DFT results

- wurtzite AlN alloyed with Lu at 33.3% of the cation sites, (0001) film at +1% biaxial strain, one quasi-random Al32Lu16N48 cell, lowest unconstrained path found for polarization reversal in 48 formula units: DFT (LDA) (remark: not checked against measurements) polarization reversal barrier 50.3 meV per formula unit
- CaAg [#63], r2SCAN structure, axes a < c < b: LAK + Boltzmann transport with a constant mean free path (remark: the same calculation in r2SCAN missed its lab check; a component's sign depends on the scattering that is assumed) ordinary R$_{H}$ at 295 K (H ∥ a, low-field limit, negative if electron-like) 0.311 ×10⁻¹⁰ m³/C, ordinary Hall coefficient R$_{0}$ at 295 K in a weak field parallel to b (negative for electron-like carriers) -0.336 ×10⁻¹⁰ m³/C, initial slope dρ_H/dB of the ordinary Hall resistivity at 295 K for B ∥ c (negative if electron-like) -1.09 ×10⁻¹⁰ m³/C, ordinary ⟨R$_{H}$⟩ (295 K, B → 0, orientation average) -0.371 ×10⁻¹⁰ m³/C
- Ta at the Σ9 (114)[1-10] symmetric tilt grain boundary in bcc Mo, one solute atom per 0.84 nm²: DFT-r2SCAN (remark: not checked against measurements) E(solute at its as-cleaved free-surface site) − E(solute on a substitutional site in bulk Mo) 0.12 eV
- gas-phase dissociative electron attachment e⁻ + AlCl2(NEt2) → AlCl2 + NEt2⁻: B2GP-PLYP-D3(BJ)//ωB97X-D3(BJ) (remark: not checked against measurements) thermodynamic threshold (T = 0 K) 3.32 eV
- one Sn atom on free-standing graphene with a divacancy whose 4 rim atoms are each terminated by one H: rev-vdW-DF2 on r2SCAN+rVV10 geometries (remark: not checked against measurements) cross-layer diffusion barrier starting at the landing site 2.82 eV
- R3m InGaZnO$_{4}$ with 6.25% of the O atoms replaced by S (3.1×10²¹ cm⁻³), crystal with Ga and Zn in separate layers, periodic array of neutral dopants, site beside 1 Ga and 3 Zn, at the undoped r2SCAN lattice, site symmetry 3m, no spin-orbit coupling: HSE06 on r2SCAN geometries (remark: not checked against measurements; another form is close in energy, and other methods may prefer it) mean energy of the S p level in the valence band (above the valence band edge) -0.39 eV, bottom of the S p level in the valence band (above the valence band edge) -0.75 eV, top of the S p level in the valence band (above the valence band edge) 0.01 eV, filling of the S p level in the valence band 100 %, share on S of the S p level in the valence band 30 %
- gas-phase dissociation RuCpMe → RuMe + Cp: CCSD(T)//ωB97X-D3(BJ) (remark: not checked against measurements; some of this molecule's thresholds have a large triples correction) bond dissociation energy at 0 K 4.25 eV
- hydroxylated α-Al2O3(0001), with 15.3 bridging OH per nm², surface O atom (bonded to 2 Al, and to Si of the adsorbate; accepting an H bond from O; 0.2 Å above the adsorbate-free surface's top heavy atom) beside the adsorbed product of the step O-SiMe2(NMe2)* + H2O → O-SiMe2(OH)* + HNMe2 (earlier: SiMe2(NMe2)2 binds at O-H and loses NMe2 as HNMe2), coverage 0.73 per nm²: r2SCAN ΔSCF on r2SCAN+rVV10 geometries (remark: its lab check passed, but had no case like this; the product may have lower forms) BE(O 1s) relative to E$_{vac}$ of the surface prior to adsorption (single-line experimental calibration) 535.00 eV, O 1s binding energy shift relative to the substrate peak 0.76 eV, ΔBE_initial(O 1s) vs. substrate peak 0.47 eV, O 1s core-level shift from the substrate line (final-state part only) 0.29 eV
- gas-phase dissociative ionization e⁻ + (SiMeCl2)2 → SiMeCl2⁺ + SiMeCl2 + 2 e⁻, parent molecule: 1,1,2,2-tetrachloro-1,2-dimethyldisilane: B2GP-PLYP-D3(BJ)//ωB97X-D3(BJ) (remark: not checked against measurements) thermodynamic threshold (T = 0 K) 10.60 eV
- single interstitial Ru atom in a-MoN, relaxed from the largest voids, mean over sites: DFT-r2SCAN (remark: this method missed its lab check; a learned potential made the glass; a lower path may be missing; single hops understate the barrier to diffusion) energy barrier of the most facile single hop 1.56 eV, formation energy of the saddle-point configuration of the lowest-barrier hop, with μ_Ru = E(bulk Ru) 2.49 eV
- reaction AlH(acac)* → AlH* + acac* on Al-terminated θ-CuAl2(001), acac: acetylacetonate: RPBE//rev-vdW-DF2 (remark: this method puts whole depositions too far uphill; the surface itself rearranges) energy of reaction with all species adsorbed separately 0.19 eV
- the gas-phase ion-pair formation e⁻ + AlH(SH) → Al(SH)⁺ + H⁻ + e⁻: B2GP-PLYP-D3(BJ)//ωB97X-D3(BJ) (remark: not checked against measurements) thermodynamic threshold (T = 0 K) 9.69 eV